Calculated properties

KCu2TaSe4 (Ama2), -2% biaxial strain in the (010) plane / PET-MAD-S 1.6 (machine-learned potential) / elastic strain energy 3.279 meV atom⁻¹ / mean in-plane stress σ∥ (positive = tensile) -1.053 GPa
trigonal Cd2MgS2Se (P3m1, trigonal), -2.4% (11-20) biaxial strain, out-of-plane dimension fixed / HSE06@PBE / calculated Eg (direct) 2.079 eV
B1 lutetium monotelluride / DFT-PBEsol / near-Fermi-level density of states (DOS, window half-width ≈ 0.2 eV) 0.593 states/eV per atom / Fermi-surface average of vF 7.707 10⁵ m/s
Zr3Hg (Pm-3n) / revPBE / near-Fermi-level density of states (DOS, window half-width ≈ 0.2 eV) 0.732 states/eV per atom
K2Na2OBr2 (I4/mmm) / HSE06@PBE / calculated Eg 2.7 eV
trigonal NaK3S2O8 (P-3m1, trigonal), +2.4% (10-10) biaxial strain, out-of-plane dimension fixed / DFT-PBEsol / elastic strain energy 3.020 meV atom⁻¹ / mean in-plane stress σ∥ (positive = tensile) 1.700 GPa
rhombohedral AlInO3 (R3m, rhombohedral) / MACE-MPA-0+D3(BJ) (machine-learned potential) / V/N 12 A^3/atom
CdNi3Sn4O12 (Im-3) / PBE+U / largest single-site spin moment (m_max) 1.780 Bohr magnetons
HfZrSnS6, sheet, +1.2% biaxial strain in its plane / DFT-PBE / calculated Eg (direct) 1.093 eV
WMoS3Se (P3m1), at 1 GPa / GFN1-xTB (tight binding) / calculated Eg 1.3 eV
rhombohedral V3HfN4 (R-3m, rhombohedral) / GFN1-xTB (tight binding) (remark: doubtful: it relaxed to a cell whose proportions differ from the given one's by over 8%) / elastic stiffness c44 75.64 GPa
tetragonal thallium indium ditelluride / PET-OMAD-S (machine-learned potential) / enthalpy of formation -0.3 eV per atom
monoclinic ordered In0.25Ga0.75Se (Cm, monoclinic), +0.75% [100] uniaxial strain / PET-OMAD-S+D3(BJ) (machine-learned potential) / elastic strain energy 0.194 meV atom⁻¹ / uniaxial stress (+ tensile, − compressive) 0.337 GPa
CdMnTe2 (P-3m1) / DFT-PBEsol (remark: not the ground state) / enthalpy of formation -0.1 eV per atom
monoclinic ordered Hf0.4Ti0.6N (C2/m, monoclinic), -1% (001) biaxial strain / DFT-r2SCAN / d_max from N to its first coordination shell 2.243 Å / ε⊥ (normal to the (001) plane) 0.732 %
monoclinic VTi3O8 (Cm, monoclinic), +2% (001) biaxial strain / PET-OMat-S (machine-learned potential) / V/N 13 A^3/atom
tetragonal ordered Hf0.25Ti0.75O2 (I-42m, tetragonal), constrained to the HfZr3O8 lattice / DFT-PBEsol (remark: without LO-TO splitting) / highest Γ-point phonon frequency 717 cm^-1
L12 Fe3Ge, uniaxial strain ∥ [110]: -1.5%, transverse dimensions constant / DFT-PBEsol / magnetization M 1.6 Bohr magnetons per atom [experiment: unstrained Fe3Ge (cubic L1_2 (ε1), Pm-3m): saturation moment per atom = 1.65 μB (0 K)]
hexagonal Co6LiP4 (P-6m2, hexagonal), +4.5% (10-10) biaxial strain / DFT-PBE / calculated Eg 0.0 eV
trigonal ordered Cd0.5Zn0.5O (P3m1, trigonal), shear strain of +4.5% between the [0001] and [1-100] directions / DFT-r2SCAN (remark: doubtful: it includes the strain energy of another functional's geometry) / elastic strain energy 1.825 meV atom⁻¹
trigonal AlGa5Sb6 (P3m1, trigonal), -0.75% (11-20) biaxial strain / DFT-r2SCAN / ε⊥ (normal to the (11-20) plane) 0.430 %
orthorhombic Mo2WTaP4 (Pmm2, orthorhombic) / RPBE / V/N 15 A^3/atom
SnGe (P63mc) / GFN1-xTB (tight binding) / E − E(Imm2) -8.67 meV atom⁻¹
C3Si5 (Pm) / DFT-r2SCAN / enthalpy of formation 0.1 eV per atom